DFT results

- Al$_{6}$AuAg$_{5}$Sc$_{6}$ in P3, no. 143: HISS density of states within about 0.4 eV of the Fermi energy 0.238 states/eV per atom, excess enthalpy over a mechanical mixture of P$\bar{6}$2c ScAuAl and P$\bar{6}$2c ScAgAl -5.717 meV/atom